Simulation summary

Within DFT (LDA), TiMn4Al in F-43m ((111) biaxial strain, ε = -4.5%) is found to have a reflectivity R(λ = 589 nm) of 69.36 %, a refractive index at a wavelength of 589 nm of 3.531, an optical extinction coefficient at a wavelength of 589 nm of 5.056, a refractive index at a wavelength of 193 nm of 0.869 and an optical extinction coefficient at a wavelength of 193 nm of 2.437.
AuIn2SnBi in P3m1 was studied in SCAN+rVV10, where its reflectivity R(λ = 589 nm) equals 78.91 %, its refractive index at a wavelength of 589 nm equals 1.608, its optical extinction coefficient at a wavelength of 589 nm equals 4.868, its refractive index at a wavelength of 193 nm equals 0.617 and its optical extinction coefficient at a wavelength of 193 nm equals 1.864.
Within MS-B86bl, TaNbPt in P4/nmm is found to have a reflectivity R(λ = 589 nm) of 53.53 %, a refractive index at a wavelength of 589 nm of 3.694, an optical extinction coefficient at a wavelength of 589 nm of 3.125, a refractive index at a wavelength of 193 nm of 1.352 and an optical extinction coefficient at a wavelength of 193 nm of 2.856.
Within DFT-r2SCAN, NbPt in P2/m (lattice parameters set to NbRh values) is found to have a reflectivity R(λ = 589 nm) of 59.33 %, a refractive index at a wavelength of 589 nm of 3.405, an optical extinction coefficient at a wavelength of 589 nm of 3.752, a refractive index at a wavelength of 193 nm of 1.683 and an optical extinction coefficient at a wavelength of 193 nm of 2.439.
PbTiSe3 in Pm-3m was studied in DFT (LDA), where its reflectivity R(λ = 589 nm) equals 51.37 %, its refractive index at a wavelength of 589 nm equals 2.583, its optical extinction coefficient at a wavelength of 589 nm equals 2.899, its refractive index at a wavelength of 193 nm equals 1.130 and its optical extinction coefficient at a wavelength of 193 nm equals 1.169.
AgAuSn in F-43m was studied in DFT-PBEsol, where its reflectivity R(λ = 589 nm) equals 72.00 %, its refractive index at a wavelength of 589 nm equals 1.063, its optical extinction coefficient at a wavelength of 589 nm equals 3.306 and its optical extinction coefficient at a wavelength of 193 nm equals 1.658.
Within DFT (LDA), Hf3TaSe8 in R-3m is found to have a reflectivity R(λ = 589 nm) of 41.94 %, a refractive index at a wavelength of 589 nm of 2.488, an optical extinction coefficient at a wavelength of 589 nm of 2.231, a refractive index at a wavelength of 193 nm of 2.083 and an optical extinction coefficient at a wavelength of 193 nm of 2.163.
Within HSE06+D3(BJ), Hg4Se3S in Cc (remark: doubtful: the cells may differ in a second way, such as a distortion that only some of them made, so their differences needn't come from the stated change) is found to have a reflectivity R(λ = 589 nm) of 27.17 %.
Within DFT-PBEsol, Zr4MoCo in I422 (on the lattice of Zr4FeCo) is found to have a reflectivity R(λ = 589 nm) of 64.19 %, a refractive index at a wavelength of 589 nm of 3.602, an optical extinction coefficient at a wavelength of 589 nm of 4.365, a refractive index at a wavelength of 193 nm of 1.168 and an optical extinction coefficient at a wavelength of 193 nm of 2.614.
HfScLiCuSn4 in Pmm2 was studied in DFT-PBEsol, where its reflectivity R(λ = 589 nm) equals 52.54 %, its refractive index at a wavelength of 589 nm equals 3.180, its optical extinction coefficient at a wavelength of 589 nm equals 3.055, its refractive index at a wavelength of 193 nm equals 0.895 and its optical extinction coefficient at a wavelength of 193 nm equals 2.445.
Sc2Zn in I4/mmm (lattice parameters set to Sc2Ag values) was studied in DFT-PBEsol, where its reflectivity R(λ = 589 nm) equals 50.83 %, its refractive index at a wavelength of 589 nm equals 2.473, its optical extinction coefficient at a wavelength of 589 nm equals 2.838, its refractive index at a wavelength of 193 nm equals 1.007 and its optical extinction coefficient at a wavelength of 193 nm equals 2.565.
Mo3CrAl2C2 in P3m1 (+6.75% shear strain between [1-100] and [11-20]) was studied in DFT-r2SCAN (remark: doubtful: two programs disagree under PBEsol), where its reflectivity R(λ = 589 nm) equals 43.37 % and its optical extinction coefficient at a wavelength of 589 nm equals 2.280.
Within DFT-r2SCAN, PdTe5 in C2/m ((001) biaxial strain, ε = +2%) is found to have a reflectivity R(λ = 589 nm) of 61.45 %, a refractive index at a wavelength of 589 nm of 3.383, an optical extinction coefficient at a wavelength of 589 nm of 3.986, a refractive index at a wavelength of 193 nm of 1.447 and an optical extinction coefficient at a wavelength of 193 nm of 1.499.
Within DFT-r2SCAN, InAl2GaAs2Bi2 in Cm is found to have a reflectivity R(λ = 589 nm) of 40.78 %, a refractive index at a wavelength of 589 nm of 4.278, an optical extinction coefficient at a wavelength of 589 nm of 1.019, a refractive index at a wavelength of 193 nm of 1.034 and an optical extinction coefficient at a wavelength of 193 nm of 2.372.
Within DFT-PBEsol, Hf6PtAl2 in P-62m (+1.6% uniaxial strain along [1-100]) is found to have a reflectivity R(λ = 589 nm) of 53.79 %, a refractive index at a wavelength of 589 nm of 3.964, an optical extinction coefficient at a wavelength of 589 nm of 3.110, a refractive index at a wavelength of 193 nm of 1.553 and an optical extinction coefficient at a wavelength of 193 nm of 2.022.
Within DFT-r2SCAN, ZrCoGe2 in P4/nmm is found to have a reflectivity R(λ = 589 nm) of 54.09 %, a refractive index at a wavelength of 589 nm of 2.896, an optical extinction coefficient at a wavelength of 589 nm of 3.171, a refractive index at a wavelength of 193 nm of 1.644 and an optical extinction coefficient at a wavelength of 193 nm of 2.340.
L10 NbIr (+2% [001] uniaxial strain) was studied in DFT (LDA), where its reflectivity R(λ = 589 nm) equals 60.56 %, its refractive index at a wavelength of 589 nm equals 4.446, its optical extinction coefficient at a wavelength of 589 nm equals 3.928, its refractive index at a wavelength of 193 nm equals 1.164 and its optical extinction coefficient at a wavelength of 193 nm equals 2.612.
Hf5Si3 in P63/mcm was studied in DFT-r2SCAN, where its reflectivity R(λ = 589 nm) equals 53.49 %, its refractive index at a wavelength of 193 nm equals 2.180 and its optical extinction coefficient at a wavelength of 193 nm equals 2.095.
Within DFT-PBEsol, AlB2As3 in P63mc is found to have a reflectivity R(λ = 589 nm) of 34.08 %, a refractive index at a wavelength of 589 nm of 3.792, an optical extinction coefficient at a wavelength of 589 nm of 0.213, a refractive index at a wavelength of 193 nm of 1.550 and an optical extinction coefficient at a wavelength of 193 nm of 3.032.
Rh5GaAs in P4/mmm (lattice parameters set to Pt5GaAs values) was studied in DFT-r2SCAN, where its reflectivity R(λ = 589 nm) equals 59.73 %, its refractive index at a wavelength of 589 nm equals 3.191, its optical extinction coefficient at a wavelength of 589 nm equals 3.759 and its optical extinction coefficient at a wavelength of 193 nm equals 1.669.
Within DFT-r2SCAN, Pt5Al6 in Immm is found to have a reflectivity R(λ = 589 nm) of 55.24 %, a refractive index at a wavelength of 589 nm of 2.283, an optical extinction coefficient at a wavelength of 589 nm of 3.103 and an optical extinction coefficient at a wavelength of 193 nm of 1.663.
MgAl2O4 spinel in Fd-3m (-0.75% [111] uniaxial strain) was studied in DFT-HSE06, where its reflectivity R(λ = 589 nm) equals 5.798 %, its refractive index at a wavelength of 589 nm equals 1.634, its optical extinction coefficient at a wavelength of 589 nm equals 0.000, its refractive index at a wavelength of 193 nm equals 1.784 and its optical extinction coefficient at a wavelength of 193 nm equals 0.000. Measurements on MgAl2O4 (spinel, Fd-3m) find a refractive index of 1.727 (at 589 nm, depends strongly on impurities).
HfGaB4 in Immm was studied in DFT-PBEsol, where its reflectivity R(λ = 589 nm) equals 54.52 %, its refractive index at a wavelength of 589 nm equals 3.149, its optical extinction coefficient at a wavelength of 589 nm equals 3.238, its refractive index at a wavelength of 193 nm equals 1.685 and its optical extinction coefficient at a wavelength of 193 nm equals 2.174.
Pb2CdSnS4 in Pmm2 was studied in DFT-PBEsol, where its reflectivity R(λ = 589 nm) equals 46.87 %, its refractive index at a wavelength of 589 nm equals 4.372, its optical extinction coefficient at a wavelength of 589 nm equals 2.014, its refractive index at a wavelength of 193 nm equals 1.154 and its optical extinction coefficient at a wavelength of 193 nm equals 1.734.
Within DFT-r2SCAN, Ti4AlGa in Cmmm (lattice parameters set to V4AlGa values) is found to have a reflectivity R(λ = 589 nm) of 52.08 %, a refractive index at a wavelength of 589 nm of 3.457, an optical extinction coefficient at a wavelength of 589 nm of 2.999, a refractive index at a wavelength of 193 nm of 1.355 and an optical extinction coefficient at a wavelength of 193 nm of 1.918.
Ag5F4Br in I4/m was studied in DFT-PBEsol, where its reflectivity R(λ = 589 nm) equals 27.62 %, its refractive index at a wavelength of 589 nm equals 2.885, its optical extinction coefficient at a wavelength of 589 nm equals 0.922, its refractive index at a wavelength of 193 nm equals 1.640 and its optical extinction coefficient at a wavelength of 193 nm equals 0.849.
Within DFT-r2SCAN, In in I4/mmm (+1% [001] uniaxial strain) is found to have a reflectivity R(λ = 589 nm) of 88.76 %, a refractive index at a wavelength of 589 nm of 1.161, an optical extinction coefficient at a wavelength of 589 nm of 6.053, a refractive index at a wavelength of 193 nm of 0.121 and an optical extinction coefficient at a wavelength of 193 nm of 1.830. As measured, unstrained In (I4/mmm) has a refractive index of 1 (at 488 nm).
Within DFT-PBEsol, YAuO3 in R-3c is found to have a reflectivity R(λ = 589 nm) of 6.998 %, a refractive index at a wavelength of 589 nm of 1.547, an optical extinction coefficient at a wavelength of 589 nm of 0.408, a refractive index at a wavelength of 193 nm of 1.983 and an optical extinction coefficient at a wavelength of 193 nm of 1.235.
Within DFT-r2SCAN, Sr2HfAsO6 in P21/c is found to have a reflectivity R(λ = 589 nm) of 7.891 %, a refractive index at a wavelength of 589 nm of 1.781, an optical extinction coefficient at a wavelength of 589 nm of 0.022, a refractive index at a wavelength of 193 nm of 2.993 and an optical extinction coefficient at a wavelength of 193 nm of 0.667.
Within DFT-PBEsol, Zr2Co2Li in Immm (-1% [010] uniaxial strain) is found to have a reflectivity R(λ = 589 nm) of 53.10 %, a refractive index at a wavelength of 589 nm of 3.285, an optical extinction coefficient at a wavelength of 589 nm of 3.107, a refractive index at a wavelength of 193 nm of 0.760 and an optical extinction coefficient at a wavelength of 193 nm of 2.106.
ScPt2Au in P4/mmm was studied in LAK, where its reflectivity R(λ = 589 nm) equals 66.46 %, its refractive index at a wavelength of 589 nm equals 4.817, its optical extinction coefficient at a wavelength of 589 nm equals 4.859, its refractive index at a wavelength of 193 nm equals 1.280 and its optical extinction coefficient at a wavelength of 193 nm equals 1.706.
Within DFT-r2SCAN, PdNi2B in Cmcm ((001) biaxial strain, ε = -0.5%) is found to have a reflectivity R(λ = 589 nm) of 63.49 %, a refractive index at a wavelength of 589 nm of 2.254, an optical extinction coefficient at a wavelength of 589 nm of 3.756, a refractive index at a wavelength of 193 nm of 1.580 and an optical extinction coefficient at a wavelength of 193 nm of 1.775.